diamond(111), with one H on each top C atom, after adsorbing 2.3 H per nm², 0.88 nm² cell
functional: r²SCAN+rVV10
remark: a rebuilt layer, which a real surface needn't reach; from a provisional projection
mean H-C ICOHP (added H bonded to 1 C): -9.29 eV
mean H-C bond order ICOBI (added H bonded to 1 C): 0.88

Zr transport along the coincidence interface of Mo(110) with TiN(111), Ti-terminated, matched at 14:13 surface cells, rotated by 0.8°, TiN strained by 0.2% and -2.7%
functional: RPBE
remark: the same calculation in r2SCAN missed its lab check; an idealized interface
segregation energy from its most stable site in bulk Mo (negative if bound): 0.13 eV

zircon (ZrSiO4), La substituting for Zr complexed with N substituting for O, charge +1, spin 1/2, about C1 symmetry, nucleus: N with 1 O at 1.37 Å, 1 Si at 1.81 Å, 1 Zr at 2.26 Å and 1 La at 2.64 Å, part of the defect and with the most spin
functional: HSE
remark: a lower, rearranged state exists
net p spin on the atom (in its PAW sphere): 0.469 electrons

amorphous Ga2O3, O atom (bonded to 3 Ga; 3.63 Å from the defect) at an O vacancy (charge +2; the missing O was bonded to 3 Ga; nearest metals Ga at 2.1 Å, Ga at 2.1 Å, Ga at 2.2 Å, Ga at 3.1 Å and Ga at 3.1 Å)
functional: HSE06 on r²SCAN geometries
remark: such values missed their lab check; a learned potential made the glass
quadrupole coupling C_Q of ¹⁷O: 5.41 MHz

α-cristobalite SiO2(101) with 4.9 single silanols per nm², band of the bend of OH bonded to Si (mixed with the Si-O stretch of OH bonded to Si; motion of the slab's own bonds; the lower in wavenumber of 2 such; 3 modes per cell) at the reacting site after the step Zn-O-H* + HfCl4 → Zn-O-HfCl3* + HCl (earlier: ZnMe2 binds at O-H and loses Me as CH4, then H2O replaces the grafted group's Me with OH, releasing CH4), 1.6 nm² cell
functional: r²SCAN+rVV10
remark: the product may have lower forms
share of the named motion in the band: 48 %

gaseous N2, name: nitrogen
functional: binary-encounter-Bethe (BEB) theory on Hartree-Fock orbitals with an ωB97M-V threshold
remark: not checked against measurements; its ionization threshold is unsure
electron-impact ionization rate coefficient (Maxwellian electrons, kT = 2 eV): 4.9e-18 m³/s
electron-impact ionization rate coefficient (Maxwellian electrons, kT = 3 eV): 1e-16 m³/s

adsorbed H2O → adsorbed OH + adsorbed H on Rh(111) bearing 2.5 Me-amd ligands per nm², 1.57 nm² cell, Me-amd: N,N'-dimethylacetamidinate
functional: harmonic transition-state theory on optB88-vdW//rev-vdW-DF2
remark: the same calculation in rev-vdW-DF2 missed its lab check on clean surfaces' barriers
log10 of the forward rate constant in s⁻¹ (200 °C): 3.0
log10 of the forward rate constant in s⁻¹ (300 °C): 4.3
log10 of the forward rate constant in s⁻¹ (400 °C): 5.3
log10 of the backward rate constant in s⁻¹ (300 °C, per site at unit coverages): 6.0

N-covered InP(110) at a coverage of 2.7 N atoms/nm², starting from the clean surface, 1.47 nm² cell
functional: r²SCAN+rVV10
remark: a rebuilt layer, which a real surface needn't reach; this method missed its lab check on level shifts
highest occupied level of the slab's upper half (relative to vacuum): -5.14 eV
lowest unoccupied level of the slab's upper half (relative to vacuum): -3.66 eV

amorphous Ga-Zn oxide (Ga:Zn = 1:5), Zn atom (bonded to 3 O; to 4 O without the defect; 1.65 Å from the defect) at an O vacancy (charge 0; the missing O was bonded to 1 Ga and 2 Zn; nearest metals Zn at 1.6 Å, Zn at 1.6 Å, Ga at 1.6 Å, Zn at 3.2 Å and Zn at 3.4 Å)
functional: r²SCAN
remark: such values missed their lab check; a learned potential made the glass
quadrupole coupling C_Q of ⁶⁷Zn: 39.1 MHz
field-gradient asymmetry η: 0.30

a shorted capacitor of wurtzite Al0.67Sc0.33N (0001) between Mo(110) electrodes, 8 cation planes thick, ordered alloy with zigzag chains of the rarer cation, bcc Mo strained to fit the film, abrupt single-domain model, polarized from bottom to top, with one N vacancy in the layer of cation plane 4 from the bottom, one per 83 Å², neutral cell
functional: RPBE on r²SCAN+rVV10 geometries
remark: not checked against measurements
vacancy formation energy (relative to N2 at 0 K, uncorrected): 3.66 eV

bcc Mo symmetric tilt Σ9 (114)/[1-10] GB with La solute, one solute atom per 0.84 nm²
functional: RPBE
remark: only its sign in r2SCAN was checked against measurements
Rice-Wang change in the work of separation per solute atom (negative if embrittling) (solute at its most stable site on either fracture surface): -1.89 eV

wet-etch step in which aqueous HF2⁻ breaks the In-O bond of the In2O3 cluster model InF2(H2O)-OIn(OH)2(H2O), 3 further explicit waters, etchant at 1 mol/L, a path on which the metal first binds the new group
functional: PBE0-D3(BJ)/SMD//B3LYP-D4
remark: this method missed its lab check; includes the metal's uptake of water; the metal may hold too few waters; forms with a further bridge, which can be much lower, were left out
Gibbs energy of the fourth transition state relative to the separated reactants (In-O breaks, 25 °C): -31.6 kJ/mol

Si3Ge (space group P-4m2) in which In replaces 3.12% of the Ge atoms (3.8×10²⁰ cm⁻³), ordered alloy, periodic array of neutral dopants, at the undoped r2SCAN lattice, no spin-orbit coupling
functional: TASK on r²SCAN geometries
remark: not checked against measurements
Fermi level below the valence band edge (undoped host with as many holes in jellium): 0.209 eV

second transition state in the aqueous cleavage of the Si-O bond of Si(OSiH3)(CH3)2-OSiH3 (a cluster model of a low-k organosilicate) by water (helped by NH3), 3 further explicit waters, etchant at 1 mol/L, associative path; at this point: Si-O breaks
functional: B3LYP-D4/C-PCM
Si-O distance (bond to the leaving group): 2.289 Å
magnitude of the imaginary frequency: 138 cm-1

gas-phase ligand exchange Pt(CH3)3Cp + Si2H6 → PtH(CH3)2Cp + CH3SiH2SiH3
functional: ωB97X-D3(BJ)
reaction entropy at 298 K and 1 bar: 16.7 J/(mol K)
zero-point contribution to the reaction enthalpy: 2.8 kJ/mol

amorphous GeSe2, reaction Ge-Se + HBr → Ge-Br + H-Se of one molecule with one Ge-Se bond, at one 2.39 Å bond picked for a low transition state, with the attacked Ge bonded to 4 Se, and the leaving Se to 2 Ge at an angle of 103° to the bond
functional: r²SCAN+rVV10
remark: a learned potential made the glass; counted from a lower form of the glass
zero-point correction to the energy of the molecule beside the bond before it reacts (relative to the free gas and the empty glass): 0.03 eV
zero-point correction to the reaction energy (from the free gas and the empty glass): 0.05 eV